Computed values

2H-MoSe2, Ag_Mo / DFT-HSE06 / shortest Ag–Se separation, defect charge +1: 2.60 Å / displacement of Ag from the lattice site in charge state +1: 0.29 Å / shortest Ag–Se separation, defect charge 0: 2.48 Å / displacement of Ag from the lattice site in charge state 0: 0.39 Å / shortest Ag–Se separation, defect charge -1: 2.56 Å / displacement of Ag from the lattice site in charge state -1: 0.31 Å
rock-salt PbSe (space group Fm-3m), Ag_Pb / r2SCAN+rVV10 / shortest Ag–Se separation, defect charge -1: 2.83 Å / displacement of Ag from the lattice site in charge state -1: 0.27 Å
ordered Mg0.125Zn0.875Se (space group F-43m), Ag_Zn, ordered alloy, Wyckoff position 4b, coordinated by 4 Se at an average distance of 2.47 Å / DD-RSH-CAM / shortest Ag–Se separation, defect charge 0: 2.58 Å / displacement of Ag from the lattice site in charge state 0: 0.02 Å / shortest Ag–Se separation, defect charge -1: 2.58 Å / displacement of Ag from the lattice site in charge state -1: 0.04 Å